Calculated properties

formula, space group, system, method, result
CoPt2Cu, Pmmm, -, PBEsol, N(E) within ~0.2 eV of EF 0.888 states/eV per atom; average Fermi velocity 3.486 10⁵ m/s; spin polarisation near the Fermi level -56.48 %; G_Hill 100.4 GPa; isotropic Young's modulus in the Voigt–Reuss–Hill (VRH) scheme 264.3 GPa; maximum atom-resolved spin moment 1.989 μ_B
SmBi2O4Cl, P4/mmm, -, PBEsol, N(E) within ~0.2 eV of EF 0.744 states/eV per atom; spin polarisation near the Fermi level 99.47 %; maximum atom-resolved spin moment 4.965 μ_B
SrCuZn2Ga, Imm2, -, LDA, N(E) within ~0.2 eV of EF 0.486 states/eV per atom
RhPt5, C2/m, +2.4% uniaxial strain along [100], PBEsol, N(E) within ~0.2 eV of EF 1.846 states/eV per atom; energy relative to the unstrained structure 5.369 meV per atom; tension-positive uniaxial stress 4.780 GPa
MgTaCu2, P4/mmm, -, PBEsol, N(E) within ~0.2 eV of EF 0.610 states/eV per atom; average Fermi velocity 5.605 10⁵ m/s; G_Hill 49.58 GPa; isotropic Young's modulus in the Voigt–Reuss–Hill (VRH) scheme 130.7 GPa; c11 165.8 GPa; c12 94.63 GPa
Mg2Pd2Ga, Immm, -, r2SCAN, N(E) within ~0.2 eV of EF 0.339 states/eV per atom
CaTi2Cu3, P4/mmm, with the lattice vectors of CaTi2Ir3, HSE06, N(E) within ~0.2 eV of EF 0.486 states/eV per atom; spin polarisation near the Fermi level -14.47 %; maximum atom-resolved spin moment 0.794 μ_B
TiVGe, P4/nmm, strained +1.2% in shear between [001] and [110], LDA, N(E) within ~0.2 eV of EF 0.565 states/eV per atom
NbO, Pm-3m, 7.5 GPa, PBEsol, N(E) within ~0.2 eV of EF 0.368 states/eV per atom; unscreened plasma energy averaged over polarisation directions 5.734 eV; mean ρ0 × λ over crystal directions 9.801 10⁻¹⁶ Ω m²
SrAu2Ga, R-3m, -, PBEsol, N(E) within ~0.2 eV of EF 0.439 states/eV per atom; average Fermi velocity 8.253 10⁵ m/s; G_Hill 24.35 GPa; isotropic Young's modulus in the Voigt–Reuss–Hill (VRH) scheme 64.58 GPa; c11 119.2 GPa; c12 60.76 GPa
ZrWS4, P-6m2, -, r2SCAN+rVV10, N(E) within ~0.2 eV of EF 0.311 states/eV per atom
Cu2Sb, P63/mmc, -, HSE12s, N(E) within ~0.2 eV of EF 0.295 states/eV per atom